Computed values

We ran MS-PBEl on IrCuPt$_4$ (space group I422) and found that its heat of formation is 0.3 eV/atom.
When VMoIr$_6$ (space group Fm$\bar{3}$m) is calculated with optB88-vdW (remark: doubtful: it includes the strain energy of another functional's geometry), the heat of formation is -0.4 eV/atom.
We ran HSE on CdSnPAs (space group I2$_1$2$_1$2$_1$) and found that its heat of formation is -0.2 eV/atom.
When GaIn$_3$Sb$_3$As (space group Pmm2) is calculated with vdW-DF3-opt1, the heat of formation is -0.1 eV/atom.
When HfZr$_2$CN$_2$ (space group I4mm) is calculated with HSE (remark: doubtful: it includes the strain energy of another functional's geometry), the heat of formation is -1.6 eV/atom.
We ran r²SCAN on V$_3$GaN (space group Cmcm) and found that its heat of formation is -0.8 eV/atom.
When NaLaHf$_2$O$_6$ (space group R3) is calculated with rev-vdW-DF2, the heat of formation is -3.5 eV/atom.
When InAuSb2 (space group Cmmm) is calculated with mBEEF (remark: doubtful: it includes the strain energy of another functional's geometry), the heat of formation is -0.1 eV/atom.